Calculated properties

r2SCAN on r2SCAN+rVV10 geometries predicts that reacted SF6 (split into F3S (with no bond to the surface) and 3 × F (on Ru)) on Ru(0001) with a quarter monolayer of atomic oxygen adsorbed at hcp hollows in a (2×2) arrangement (coverage 0.99 per nm²) (remark: other products may be lower) has a Φ (with adsorbate) of 5.41 eV.

rev-vdW-DF2 gives an adlayer of Al(CH3) on Al-terminated θ-CuAl2(001) (1.46 nm² cell) (remark: the surface itself rearranges; lies above a mixture of thinner and denser layers in rev-vdW-DF2) an eΦ at an adsorbate coverage of 2.7 per nm² of 4.46 eV, an average Bader charge per adsorbate at a coverage of 2.7 nm⁻² of 0.24 e, an eΦ at an adsorbate coverage of 4.1 per nm² of 4.37 eV and an average Bader charge per adsorbate at a coverage of 4.1 nm⁻² of 0.31 e.

HSE06 ΔSCF on r2SCAN geometries predicts that substitutional Te on the O site (Te_O) in monoclinic hafnia (charge 0, on the O site with 3 Hf at 2.04 to 2.14 Å, atom: Hf with 6 O at 2.02 to 2.38 Å and 1 Te at 2.58 Å, 2.6 Å from the defect) (remark: such values missed their lab check, which had only other elements; the frozen core may make Hf's shifts 10 to 20% too large) has a Hf 4f XPS chemical shift relative to the defect-free host of -0.50 eV.

r2SCAN on rescaled PBEsol geometries predicts that cleavage along a (110) plane doped with Pd at Fe sites in Fe (iron) [Im-3m] (4.55 Pd per nm² or 1 per 4 primitive cells of the plane, neutral cell, cut between atomic planes 1.97 Å apart) (remark: not checked against measurements) has a relaxed work of separation W_sep (both surfaces combined) of 4.64 J/m2.

LC-ωPBE + transition-state theory with a kT/h prefactor gives an unsaturated bond on a Si atom bonded to three other Si atoms, close to the interface of HfSiO4 on Si(001) (0.5 Å into the Si from interface 2, the lower (001) face of Si against HfSiO4, total charge 0, reaction: Si• + H2 → Si-H + H) (remark: one path at one site in one model; the released atom ends up bonded, not free; an end point may not be fully relaxed; more than one step, with one saddle converged; the same calculation in HSE06 missed its lab check) a log10(k_forward [s⁻¹]), ZPE included, at 125 °C of 1.6 and a log10(k_forward [s⁻¹]), ZPE included, at 400 °C of 6.4.

one-shot HSE06 on r2SCAN+rVV10 orbitals and geometries gives an M-phase (P21/c) Hf0.5Zr0.5O2 (-101) film with 8 layers of metal ions and vacuum on both sides (Hf and Zr in alternate planes, with 5 H2O taken up on each face per 35 Å² cell) (remark: not checked against measurements; some molecules are loosely bound and turn easily; sensitive to the arrangement of H; the k-mesh can miss a band edge) an ionization energy averaged over both surfaces of 7.03 eV, an average electron affinity (EA) of the top and bottom surfaces of 1.48 eV and a theoretical energy gap (counting any surface states) of 5.56 eV.

HSE06 on r2SCAN geometries gives an extra Co atom in amorphous CaMgSi2O6 (charge +2, mean over cells) (remark: not checked against measurements; a learned potential made the glass) a diffusion barrier for 10 Å of travel starting at the global-minimum site of 2.25 eV.

r2SCAN predicts that Rh (rhodium metal) [Fm-3m] (in tension along [100], other stresses relaxed) (remark: run without spin, though a magnetic state lies lower at the highest stress; past the first instability in r2SCAN) has a lateral strain ε_lat normal to the plane containing the load axis and [010] at 27.5% longitudinal tensile strain of -5.9 %, a lateral strain ε_lat normal to the plane containing the load axis and [010] at 30% longitudinal tensile strain of -6.2 %, a lateral strain ε_lat normal to the plane containing the load axis and [010] at 32.5% longitudinal tensile strain of -6.5 %, a lateral strain ε_lat normal to the plane containing the load axis and [010] at 35% longitudinal tensile strain of -6.8 % and a lateral strain ε_lat normal to the plane containing the load axis and [010] at 37.5% longitudinal tensile strain of -7.1 %.

optB88-vdW//r2SCAN+rVV10 predicts that the reaction PCl3 → PCl* + Cl* + Cl* on bare Si(100) in the p(2×2) buckled-dimer reconstruction (1.18 nm² cell) (remark: not checked against measurements) has a final-state energy with products adsorbed, relative to reactants at infinite separation of -3.74 eV.

harmonic transition-state theory on rev-vdW-DF2 gives the reaction SiF* → F* + Si* on Mo(110) (remark: this method missed its lab check on barriers) a lg(k_fwd/s⁻¹) at 200 °C of 1.8, a lg(k_fwd/s⁻¹) at 300 °C of 3.7, a lg(k_fwd/s⁻¹) at 400 °C of 5.0 and a log10 k_b (s⁻¹ per site, unit coverages) at 300 °C of 5.6.

r2SCAN gives an O atom (bonded to 2 Ga and 1 Zn; 2.66 Å from the defect) at interstitial H (charge -1; as H on metal; nearest metals Ga at 1.6 Å, Zn at 1.8 Å, Zn at 2.8 Å, Ga at 2.9 Å and Ga at 2.9 Å) in amorphous gallium-zinc oxide (1:2 Ga:Zn) (remark: not checked against measurements; a learned potential made the glass; usually not the lowest form at this charge; without the cell's charged background, about 0.2 eV higher per unit of positive charge; with the core hole its sign may differ) an O 1s binding energy shift without final-state effects, relative to the O average in the defect-free film of 0.19 eV and an initial-state chemical shift of the O 1s XPS binding energy from the same atom's defect-free value of -0.19 eV.

TASK on r2SCAN geometries gives the (3,3) stacking fault on (0001) in SiC (silicon carbide) [P63mc] (4H polytype, Zhdanov numbers counted towards the Si face, repeated every 55 Å) (remark: not checked against measurements) a theoretical narrowing of the energy gap E_g of 0.267 eV, a VBM shift relative to the perfect crystal of 0.017 eV and a conduction band offset relative to the perfect crystal (positive upward) of -0.250 eV.

r2SCAN+rVV10//rev-vdW-DF2 gives Co(CO)3(ads) → Co(CO)2(ads) + CO(ads) on mixed-terminated (Al/Co) CoAl(110) (remark: the same calculation in rev-vdW-DF2 missed its lab check; the energy of spin polarization is rev-vdW-DF2's; may be too high, as its change with spin is borrowed; an earlier saddle may be higher; the slab's lower magnetic state isn't used) a transition-state energy relative to the adsorbed reactant of 0.37 eV.

TASK on r2SCAN+rVV10 geometries predicts that substitutionally doped 2H-MoS2 (P63/mmc, Re on Mo, site fraction 12.5%, N_Re = 2.3×10²¹ cm⁻³) (bulk layered crystal, periodic array of neutral dopants, at the undoped r2SCAN+rVV10 lattice, no spin-orbit coupling) (remark: the same calculation in HSE06 missed its lab check; the band edge that is followed isn't the host's outermost in this method) has a theoretical shift in band-gap energy when the undoped host is given as many electrons, balanced by a uniform positive background charge of -0.019 eV.

transition-state theory on r2SCAN+rVV10 predicts that the ligand transfer F* + Hhfac → hfac* + HF, which hands hfac to a top Ga atom (originally bonded to 3 F and 2 O) on β-Ga2O3(010) slab with a fluorinated surface holding 11.6 F per nm² (1.37 nm² cell) (remark: this method missed its lab check on barriers; a lower path may exist; the products lie above the transition state; the surface is metastable, as it has a lower form) has a log10 k_ads→TS (s⁻¹) at 150 °C, adsorbed state as reactant of 5.2, a log10 k_ads→TS (s⁻¹) at 250 °C, adsorbed state as reactant of 6.6 and a log10 k_ads→TS (s⁻¹) at 350 °C, adsorbed state as reactant of 7.5.

r2SCAN+rVV10 gives a shorted capacitor of polar (Pca21) Hf0.5Zr0.5O2 (111) between Mo(111) electrodes (6 cation planes thick, ordered alloy, bcc Mo strained to fit the film, abrupt single-domain model, polarization counted from cubic fluorite, at the interface that the polarization points away from) (remark: not checked against measurements; the electrode is strained by up to 7.2%) a number of contacts per unit area between film Zr and electrode Mo atoms of 15.5 per nm², a shortest Zr(film)–Mo(electrode) distance of 2.93 Å and a mean contact distance d(Zr_film–Mo_electrode) of 3.43 Å.